## (1 0 0) PdPtGe surface in P4/nmm, no. 129, film thickness 7.7 Å
PBEsol results
work function: 4.83 eV

## (3 1 1) α-Ta surface, film thickness 5.4 Å
HSE06 results
work function: 3.74 eV
measured: Ta (Im-3m): work function 4.2 eV (approximate value)

## (11-20) TaSi2C3 surface in P3m1, no. 156, film thickness 4.2 Å
PBEsol results
work function: 4.57 eV

## (11-20) LaAuAs surface in P63/mmc, no. 194, film thickness 8.8 Å
vdW-DF results
work function: 3.55 eV

## (1 1 0) Sc5RuAl4 surface in P4/mmm, no. 123, film thickness 4.7 Å
optPBE-vdW results
work function: 3.66 eV

## (1 1 0) Si4C surface in I41/amd, no. 141, film thickness 9.9 Å
r2SCAN results
work function: 4.54 eV

## (1 1 1) Ba2Sr6Au surface in Fm-3m, no. 225, film thickness 21.1 Å
HSE06 results
work function: 2.51 eV

## (10-10) Ti5In surface in P-62m, no. 189, film thickness 17.5 Å
r2SCAN+SOC results
work function: 3.08 eV

## Ru4FeIr4 in I4/mmm, (100) surface, 8.0 Å film
r2SCAN results
work function: 4.60 eV

## (1 1 0) Cs2TcBr6 surface in Fm-3m, no. 225, film thickness 3.7 Å
r2SCAN+SOC results
work function: 5.39 eV

## (11-20) RuCoNi2 surface in R-3m, no. 166, film thickness 7.6 Å
r2SCAN results
remark: doubtful
work function: 4.29 eV

## Mg4PtSi2 in R-3m, (11-20) surface, 8.8 Å film
HSE06 results
work function: 3.95 eV